Calculated properties

Task: estimate the r2SCAN+rVV10 result for a top Al atom (originally bonded to 3 O) carrying 3 Cl and 1 TMEDA (the surface has 3 H on its O atoms; TMEDA = tetramethylethylenediamine) on clean a-Al2O3 (1.11 nm² cell) (remark: a state may be metastable; crowded by its periodic images; one patch of a glass that a learned potential made).
Answer: Δz(Al), outward positive 1.11 Å and remaining back-bond count of the Al atom to the surface 2